Ba3PrInS6 (R-3c, No. 167) by r2SCAN+rVV10 shifted to the HSE06 gap (remark: 4f levels left out) → optical absorption edge at 1 μm⁻¹ (direct transitions only) 3.47 eV, calculated optical absorption onset relative to Eg 0.14 eV, optical absorption edge at 10 μm⁻¹ (direct transitions only) 3.68 eV, absorption coefficient at 589 nm from direct transitions 0.00 per μm, ideal solar cell efficiency for a 0.5 μm thick absorber with direct absorption only 1.4 %
Fr3Ca2I2Br5 (I4/mmm, No. 139) by r2SCAN+rVV10 shifted to the HSE06 gap → optical absorption edge at 1 μm⁻¹ (direct transitions only) 5.17 eV, calculated optical absorption onset relative to Eg 0.08 eV, optical absorption edge at 10 μm⁻¹ (direct transitions only) 5.70 eV, absorption coefficient at 589 nm from direct transitions 0.00 per μm, ideal solar cell efficiency for a 0.5 μm thick absorber with direct absorption only 0.0 %
CaMgBr4 (P2/m) by r2SCAN+rVV10 shifted to the HSE06 gap → optical absorption edge at 1 μm⁻¹ (direct transitions only) 5.41 eV, calculated optical absorption onset relative to Eg 0.17 eV, optical absorption edge at 10 μm⁻¹ (direct transitions only) 6.20 eV, absorption coefficient at 589 nm from direct transitions 0.00 per μm, ideal solar cell efficiency for a 0.5 μm thick absorber with direct absorption only 0.0 %
NaTlSr2Cl6 (R3) by r2SCAN+rVV10 shifted to the HSE06 gap → optical absorption edge at 1 μm⁻¹ (direct transitions only) 5.33 eV, calculated optical absorption onset relative to Eg 0.02 eV, optical absorption edge at 10 μm⁻¹ (direct transitions only) 5.76 eV, absorption coefficient at 589 nm from direct transitions 0.00 per μm, ideal solar cell efficiency for a 0.5 μm thick absorber with direct absorption only 0.0 %